tetragonal titanium diantimonide(112) surface in I4/mcm, #140 was studied in r2SCAN, where its γ_surf equals 0.84 J/m^2.
tetragonal LiAlSiTe4(121) surface in I-4, #82 was studied in r2SCAN+rVV10, where its γ_surf equals 0.46 J/m^2.
Within r2SCAN, cubic La3GaN(110) surface in Pm-3m, #221 is found to have a γ_surf of 0.91 J/m^2.
full-Heusler Ru2VGe(111) surface was studied in r2SCAN, where its γ_surf equals 2.24 J/m^2.
Within r2SCAN+rVV10, tetragonal Ca4P2O(103) surface in I4/mmm, #139 is found to have a γ_surf of 1.07 J/m^2.
tetragonal Zr2N(110) surface in P4/mmm, #123 was studied in r2SCAN, where its γ_surf equals 1.55 J/m^2.
Within r2SCAN, thiospinel CuZr2S4(100) surface is found to have a γ_surf of 0.65 J/m^2.
Within r2SCAN, monoclinic Tm2RhGe2(20-1) surface in C2/m, #12 is found to have a γ_surf of 1.11 J/m^2.
The (0001) surface of LiAl2SbO6 in R3 was studied in r2SCAN, where its γ_surf equals 1.78 J/m^2.
tetragonal Sr2Cu2ZnO2Te2(103) surface in I4/mmm, #139 was studied in r2SCAN, where its γ_surf equals 0.58 J/m^2.
Within r2SCAN, NaTiSi2O6 pyroxene(310) surface in C2/c, #15 is found to have a γ_surf of 1.16 J/m^2.
Within r2SCAN+rVV10, rhombohedral AlSi3AsSe6(20-25) surface in R3m, #160 (remark: may be polar) is found to have a γ_surf of 0.41 J/m^2.